Relaxed structures from a DFT study of Si on B's site at the B core of the 30° Shockley partial in BAs (F-43m)

They can include metastable forms and reference structures, such as a clean host or a free molecule. Learned potentials proposed many of the starting structures, and made any amorphous part.

The defect in the dipole's cell (As288B287Si, charge -1), relaxed in r2SCAN:
576
Lattice="18.0959 -16.6167 0.8433 17.1672 16.6167 -0.6945 0 0 13.5337" pbc="T T T"
As 10.552 7.94 -0.266
B 12.527 8.627 -0.169
B 24.256 8.654 -0.21
B 14.57 3.099 -0.056
As 14.523 5.171 -0.114
As 20.395 5.183 -0.093
B 16.479 5.864 -0.092
B 22.333 5.884 -0.138
As 16.464 7.936 -0.105
As 22.317 7.947 -0.147
B 18.418 8.627 -0.1
As 12.547 10.71 -0.148
As 18.428 10.699 -0.077
B 14.522 11.394 -0.086
B 20.38 11.39 -0.095
As 18.506 2.414 -0.021
B 20.439 3.114 -0.048
As 14.573 13.47 -0.018
As 20.413 13.463 -0.041
B 16.545 14.167 0.006
B 12.77 0.321 0.096
B 18.592 0.342 0.064
B 22.643 -2.414 0.219
As 10.841 -0.377 0.155
B 10.92 -2.455 0.257
As 24.707 -5.864 0.379
B 9.046 -5.26 0.417
As 9.018 -3.218 0.409
As 26.686 -3.03 0.416
As 7.09 -5.916 0.501
B 26.682 -5.143 0.471
B 5.191 -2.464 0.61
As 5.266 -0.367 0.739
B 28.73 -2.434 0.759
B 3.361 0.342 0.821
As 34.766 -0.355 0.97
B 32.853 0.354 1.017
As 3.55 2.427 1.002
As 29.015 -0.379 1.069
B 5.553 3.106 1.075
As 5.595 5.183 1.155
B 29.151 3.223 1.279
As 29.157 5.266 1.316
B 7.582 5.846 1.317
As 27.19 2.69 1.437
B 25.247 5.922 1.444
As 25.239 7.97 1.449
B 9.565 8.652 1.39
As 9.626 2.341 1.499
As 11.558 5.155 1.496
As 23.317 5.201 1.541
As 13.515 7.936 1.54
As 21.427 2.424 1.646
B 11.595 3.072 1.565
B 23.352 3.133 1.582
As 17.468 5.175 1.609
B 13.524 5.857 1.558
B 19.414 5.867 1.599
As 19.395 7.935 1.587
B 15.48 8.626 1.582
B 21.34 8.625 1.558
As 15.494 10.702 1.608
As 21.341 10.687 1.578
B 17.456 11.393 1.625
As 25.212 -0.387 1.72
B 21.521 0.352 1.729
As 15.576 2.409 1.659
B 17.518 3.105 1.658
As 17.498 13.467 1.686
B 19.454 14.164 1.675
B 17.752 -13.474 1.842
As 13.769 -0.361 1.79
As 19.592 -0.35 1.761
B 15.69 0.338 1.763
As 15.794 -14.171 1.851
As 17.799 -11.403 1.904
B 19.761 -10.716 1.922
As 19.776 -8.643 1.948
B 15.871 -7.939 1.944
As 15.851 -5.873 1.932
B 17.798 -5.184 1.922
As 11.913 -3.14 1.938
As 17.749 -3.114 1.872
B 13.841 -2.434 1.881
B 19.693 -2.422 1.87
B 9.829 0.292 1.852
B 13.929 -10.681 1.954
As 13.926 -8.623 1.973
B 21.74 -7.961 1.991
As 21.727 -5.886 1.974
B 11.95 -5.209 1.985
B 23.686 -5.2 2.036
As 23.638 -3.131 1.966
B 25.589 -2.417 2.019
As 25.694 -8.671 2.139
B 10.03 -7.986 2.068
As 10.023 -5.943 2.071
B 8.056 -2.575 2.146
As 27.676 -5.864 2.21
B 6.114 -5.248 2.22
Si 27.198 0.531 2.198
As 6.12 -3.197 2.264
B 29.665 -5.21 2.38
As 8.057 -0.566 2.447
B 6.242 0.323 2.449
As 29.713 -3.134 2.458
B 31.712 -2.445 2.529
As 2.373 -0.357 2.492
B 0.458 0.349 2.542
As 31.914 -0.356 2.706
B 30.035 0.351 2.792
As 6.534 2.384 2.774
As 30.08 2.464 2.924
B 28.173 5.929 3.037
B 8.572 3.021 3.093
As 8.574 5.128 3.058
As 26.202 5.313 3.142
As 10.552 7.943 3.118
B 26.202 3.305 3.158
B 10.552 5.845 3.151
B 22.339 5.878 3.246
As 22.32 7.94 3.236
B 12.527 8.629 3.218
B 24.263 8.63 3.173
As 12.545 10.712 3.242
As 12.63 2.395 3.301
As 24.319 2.461 3.278
B 14.577 3.101 3.327
B 20.446 3.11 3.337
As 14.526 5.173 3.269
As 20.399 5.179 3.29
B 16.48 5.865 3.291
As 16.464 7.936 3.278
B 18.418 8.627 3.283
As 18.427 10.698 3.305
B 14.52 11.395 3.303
B 20.378 11.388 3.287
As 20.407 13.461 3.341
B 18.61 0.342 3.448
B 24.332 0.365 3.417
As 18.511 2.414 3.362
As 14.568 13.471 3.376
B 16.54 14.167 3.397
As 18.703 -14.177 3.522
B 20.68 -13.48 3.545
As 10.898 -0.383 3.537
As 16.68 -0.352 3.468
As 22.448 -0.342 3.471
B 12.8 0.326 3.468
B 14.852 -13.461 3.572
As 14.883 -11.391 3.628
As 20.734 -11.408 3.614
B 16.834 -10.706 3.608
As 16.843 -8.635 3.632
B 18.797 -7.949 3.636
As 18.78 -5.878 3.624
B 14.87 -5.188 3.625
B 20.735 -5.191 3.646
As 14.826 -3.12 3.577
As 20.685 -3.119 3.59
B 10.938 -2.469 3.637
B 16.762 -2.424 3.552
B 22.632 -2.416 3.615
B 22.712 -10.731 3.679
As 11.006 -8.644 3.745
As 22.731 -8.648 3.701
B 12.948 -7.945 3.679
As 12.931 -5.884 3.669
B 24.706 -7.962 3.797
As 24.707 -5.866 3.764
B 9.057 -5.299 3.785
As 9.045 -3.272 3.779
As 26.692 -3.041 3.807
As 7.094 -5.934 3.882
B 26.684 -5.148 3.853
B 5.182 -2.464 3.989
B 28.733 -2.403 4.139
As 5.234 -0.363 4.115
B 3.341 0.348 4.198
B 27.215 0.553 4.242
As 34.752 -0.355 4.38
B 32.835 0.353 4.436
As 3.548 2.43 4.386
As 29.01 -0.332 4.46
B 5.558 3.1 4.464
As 5.597 5.179 4.54
B 29.137 3.196 4.653
As 29.147 5.244 4.699
B 7.583 5.846 4.702
As 27.209 2.543 4.754
B 9.564 8.654 4.775
As 9.647 2.352 4.88
B 11.608 3.083 4.947
As 11.564 5.161 4.878
As 23.315 5.202 4.935
B 13.528 5.86 4.941
B 25.243 5.93 4.865
As 13.518 7.937 4.923
As 25.237 7.975 4.858
B 21.341 8.627 4.939
As 15.578 2.41 5.043
As 21.424 2.423 5.04
B 17.519 3.105 5.041
B 23.349 3.133 4.978
As 17.469 5.175 4.992
B 19.415 5.868 4.981
As 19.396 7.936 4.969
B 15.482 8.626 4.965
As 15.498 10.7 4.991
As 21.344 10.69 4.959
B 17.459 11.392 5.008
As 25.486 -0.296 5.052
B 15.693 0.339 5.147
B 21.497 0.35 5.148
As 17.504 13.465 5.069
B 19.458 14.164 5.059
As 15.788 -14.171 5.245
B 17.748 -13.473 5.233
As 8.073 -0.569 5.199
As 13.772 -0.361 5.176
As 19.579 -0.35 5.168
B 9.896 0.303 5.203
As 17.798 -11.401 5.291
B 13.921 -10.692 5.338
B 19.762 -10.713 5.309
As 19.779 -8.638 5.333
B 15.868 -7.943 5.329
As 15.849 -5.876 5.318
B 17.795 -5.186 5.308
As 11.918 -3.141 5.326
As 17.746 -3.116 5.26
As 23.67 -3.09 5.348
B 13.845 -2.434 5.264
B 19.688 -2.423 5.26
As 13.922 -8.63 5.359
B 21.745 -7.952 5.377
As 21.737 -5.873 5.358
B 11.951 -5.21 5.369
B 23.703 -5.174 5.419
B 25.637 -2.359 5.398
As 25.694 -8.671 5.524
B 10.029 -7.984 5.46
As 10.024 -5.943 5.461
B 8.075 -2.578 5.474
As 27.673 -5.861 5.597
B 6.118 -5.243 5.596
As 6.13 -3.189 5.637
B 29.657 -5.196 5.766
B 6.308 0.305 5.804
As 29.695 -3.112 5.851
B 31.693 -2.437 5.92
As 2.387 -0.359 5.876
B 0.481 0.349 5.924
As 31.825 -0.345 6.118
B 29.888 0.384 6.22
As 6.557 2.37 6.153
As 30.041 2.468 6.322
As 8.578 5.126 6.44
B 28.175 5.913 6.422
B 8.583 3.017 6.478
B 26.255 3.14 6.53
As 26.236 5.219 6.517
B 10.554 5.846 6.534
As 10.554 7.942 6.5
B 22.333 5.884 6.63
As 22.318 7.948 6.62
B 12.528 8.63 6.598
B 24.257 8.657 6.557
As 12.547 10.713 6.62
As 12.627 2.397 6.686
As 18.506 2.414 6.748
As 24.34 2.447 6.661
B 14.576 3.101 6.71
B 20.44 3.115 6.722
As 14.526 5.173 6.653
As 20.395 5.183 6.675
B 16.481 5.865 6.675
As 16.466 7.937 6.662
B 18.42 8.628 6.666
As 18.43 10.7 6.689
B 14.523 11.394 6.682
B 20.382 11.392 6.669
As 20.418 13.464 6.722
As 22.542 -0.338 6.828
B 12.779 0.326 6.846
B 18.59 0.342 6.837
B 24.489 0.385 6.761
As 14.574 13.469 6.751
B 16.546 14.166 6.775
As 18.711 -14.177 6.905
B 20.685 -13.479 6.931
B 16.756 -2.424 6.938
As 10.867 -0.378 6.917
As 16.665 -0.352 6.858
B 14.831 -13.467 6.962
As 14.875 -11.395 7.014
As 20.737 -11.408 6.999
B 16.829 -10.707 6.993
As 16.842 -8.636 7.016
B 18.797 -7.947 7.021
As 18.784 -5.875 7.008
B 14.866 -5.189 7.01
B 20.74 -5.185 7.03
As 14.82 -3.12 6.965
As 20.695 -3.111 6.972
B 10.933 -2.457 7.015
B 22.648 -2.409 6.995
B 22.715 -10.731 7.063
As 11.001 -8.651 7.132
As 22.733 -8.647 7.084
B 12.943 -7.95 7.064
As 12.926 -5.886 7.056
As 24.708 -5.86 7.148
B 24.707 -7.958 7.18
B 9.05 -5.263 7.16
B 26.681 -5.137 7.24
As 9.033 -3.223 7.153
As 26.686 -3.024 7.195
As 7.092 -5.913 7.265
B 5.198 -2.462 7.372
B 28.707 -2.377 7.541
As 5.288 -0.367 7.501
B 3.371 0.341 7.571
As 34.769 -0.356 7.743
B 32.862 0.353 7.791
As 3.558 2.423 7.766
B 5.568 3.089 7.845
As 28.856 -0.296 7.923
As 5.601 5.174 7.92
B 29.114 3.19 8.063
As 29.14 5.239 8.092
B 7.585 5.846 8.084
B 25.245 5.93 8.214
As 25.237 7.978 8.218
B 9.566 8.654 8.157
As 9.644 2.348 8.266
As 27.18 2.53 8.258
B 11.602 3.083 8.332
As 11.563 5.161 8.262
As 23.317 5.204 8.309
B 13.528 5.861 8.324
As 13.518 7.938 8.306
B 15.482 8.628 8.349
B 21.341 8.631 8.323
As 21.347 10.695 8.343
As 15.572 2.41 8.428
As 21.428 2.425 8.414
B 17.515 3.106 8.426
B 23.351 3.137 8.353
As 17.468 5.176 8.376
B 19.413 5.87 8.366
As 19.396 7.938 8.354
As 15.498 10.703 8.373
B 17.46 11.394 8.391
B 19.464 14.165 8.441
As 8.041 -0.541 8.489
As 19.592 -0.349 8.531
As 25.393 -0.294 8.526
B 15.674 0.339 8.533
B 21.522 0.352 8.5
As 17.507 13.468 8.451
As 15.796 -14.172 8.621
B 17.753 -13.473 8.611
As 17.747 -3.114 8.641
B 13.833 -2.431 8.65
B 19.692 -2.421 8.639
As 13.746 -0.359 8.566
B 9.863 0.298 8.582
As 17.8 -11.402 8.673
B 13.915 -10.693 8.725
B 19.763 -10.713 8.691
As 13.919 -8.631 8.744
As 19.78 -8.639 8.716
B 15.866 -7.942 8.713
As 15.848 -5.875 8.702
As 21.736 -5.875 8.742
B 17.796 -5.185 8.69
As 11.903 -3.132 8.712
As 23.663 -3.096 8.735
B 10.022 -7.965 8.839
B 21.745 -7.953 8.759
As 10.011 -5.913 8.844
B 11.944 -5.2 8.753
B 23.698 -5.176 8.804
B 25.615 -2.359 8.791
As 25.695 -8.671 8.905
B 8.069 -2.526 8.859
B 27.163 0.575 8.94
As 27.677 -5.862 8.975
B 6.12 -5.233 8.983
As 6.14 -3.18 9.022
B 29.664 -5.199 9.142
As 29.708 -3.119 9.215
B 6.344 0.306 9.224
B 31.711 -2.443 9.292
As 2.401 -0.357 9.256
B 0.48 0.347 9.306
As 31.906 -0.356 9.461
B 30.031 0.35 9.538
As 6.557 2.37 9.542
As 30.084 2.454 9.69
As 8.578 5.127 9.822
B 28.166 5.936 9.801
B 8.577 3.022 9.859
B 26.203 3.299 9.903
As 26.204 5.305 9.897
B 10.553 5.846 9.917
As 10.554 7.943 9.884
B 24.262 8.647 9.937
As 24.322 2.465 10.045
As 14.523 5.172 10.037
B 22.336 5.884 10.011
As 16.465 7.937 10.045
As 22.32 7.948 10.002
B 12.528 8.629 9.981
B 18.419 8.629 10.05
As 12.547 10.712 10.002
As 12.618 2.394 10.072
As 18.508 2.415 10.129
B 14.569 3.099 10.095
B 20.442 3.114 10.102
As 20.398 5.183 10.056
B 16.478 5.865 10.059
As 18.431 10.701 10.072
B 14.522 11.395 10.068
B 20.383 11.393 10.053
As 14.573 13.471 10.136
As 20.422 13.466 10.106
As 16.668 -0.351 10.234
As 22.469 -0.336 10.225
B 12.745 0.323 10.244
B 18.6 0.343 10.211
B 24.353 0.373 10.158
B 16.546 14.167 10.161
As 18.711 -14.179 10.286
B 14.851 -13.462 10.338
B 20.688 -13.484 10.31
As 14.818 -3.117 10.346
B 16.755 -2.423 10.319
As 10.814 -0.378 10.301
As 14.883 -11.393 10.393
As 20.738 -11.411 10.38
B 16.834 -10.705 10.375
B 22.716 -10.733 10.443
As 16.843 -8.635 10.399
B 12.943 -7.941 10.446
B 18.798 -7.947 10.403
As 12.924 -5.878 10.436
As 18.783 -5.876 10.391
B 14.865 -5.186 10.392
B 20.737 -5.187 10.412
As 20.69 -3.115 10.355
B 10.917 -2.449 10.404
B 22.636 -2.407 10.377
As 11 -8.633 10.511
As 22.734 -8.648 10.465
As 24.711 -5.862 10.529
B 24.708 -7.959 10.562
As 7.092 -5.914 10.649
B 9.036 -5.227 10.556
B 26.687 -5.144 10.619
As 9.004 -3.169 10.551
As 26.7 -3.037 10.566
B 5.202 -2.46 10.758
B 27.228 0.571 10.768
B 28.735 -2.398 10.9
As 5.318 -0.373 10.886
B 3.396 0.338 10.952
As 34.767 -0.356 11.138
As 3.56 2.422 11.147
As 28.988 -0.321 11.168
B 32.85 0.352 11.182
B 5.562 3.099 11.223
As 5.599 5.177 11.302
B 29.135 3.202 11.403
As 27.214 2.525 11.474
As 29.147 5.247 11.456
B 7.584 5.845 11.467
B 9.565 8.653 11.541
As 9.622 2.342 11.646
As 11.558 5.156 11.646
B 25.24 5.941 11.612
As 25.235 7.985 11.617
B 11.59 3.075 11.716
B 23.344 3.14 11.735
As 23.313 5.208 11.698
B 13.524 5.858 11.708
B 19.413 5.869 11.748
As 13.516 7.936 11.689
As 19.395 7.937 11.737
B 15.481 8.626 11.732
B 21.34 8.629 11.707
As 21.344 10.692 11.728
As 25.517 -0.282 11.774
As 15.572 2.409 11.81
As 21.421 2.427 11.802
B 17.515 3.105 11.808
As 17.467 5.175 11.759
As 15.498 10.7 11.756
B 17.461 11.393 11.774
As 17.507 13.466 11.834
B 19.465 14.165 11.824
As 13.748 -0.359 11.943
As 19.575 -0.349 11.924
B 15.677 0.338 11.912
B 21.49 0.353 11.891
As 15.795 -14.172 12.005
B 17.754 -13.474 11.996
As 17.745 -3.115 12.023
B 13.832 -2.43 12.032
B 19.687 -2.422 12.021
B 9.789 0.293 11.966
As 17.801 -11.402 12.055
B 13.921 -10.689 12.1
B 19.764 -10.714 12.073
As 13.922 -8.628 12.123
As 19.781 -8.639 12.098
B 21.747 -7.952 12.141
B 15.868 -7.941 12.094
As 15.848 -5.874 12.083
As 21.739 -5.872 12.123
B 11.943 -5.198 12.136
B 17.794 -5.185 12.072
As 11.9 -3.13 12.092
As 23.675 -3.086 12.109
B 25.64 -2.348 12.149
B 10.022 -7.962 12.222
As 10.009 -5.91 12.225
B 23.705 -5.172 12.183
As 25.695 -8.673 12.288
B 8.05 -2.524 12.29
As 27.674 -5.864 12.359
B 6.117 -5.238 12.368
As 6.13 -3.185 12.412
B 29.661 -5.206 12.526
As 29.706 -3.128 12.595
As 2.409 -0.358 12.634
B 6.262 0.322 12.605
B 31.698 -2.44 12.679
As 8.074 -0.534 12.684
B 0.494 0.348 12.685
As 31.841 -0.345 12.854
B 29.913 0.394 12.906
As 6.533 2.379 12.924
As 30.046 2.475 13.068
B 8.566 3.016 13.243
B 26.243 3.161 13.235
As 8.573 5.124 13.208
B 28.177 5.918 13.175
As 26.231 5.236 13.259
B 10.55 5.843 13.301
As 24.335 2.451 13.416
B 24.458 0.388 13.464
As 12.62 2.391 13.453
As 16.667 -0.352 13.618
As 22.517 -0.339 13.568
As 18.715 -14.178 13.669
B 14.837 -13.464 13.721
B 20.689 -13.483 13.692
As 14.82 -3.12 13.727
As 20.691 -3.114 13.734
B 16.756 -2.424 13.702
As 14.878 -11.392 13.775
As 20.738 -11.41 13.763
B 16.832 -10.707 13.757
B 22.715 -10.731 13.825
As 16.843 -8.635 13.78
As 22.732 -8.648 13.849
B 12.945 -7.947 13.827
B 18.798 -7.948 13.785
As 12.926 -5.883 13.816
As 18.783 -5.876 13.772
B 14.867 -5.188 13.774
B 20.739 -5.188 13.793
As 11.001 -8.646 13.888
B 24.707 -7.961 13.945
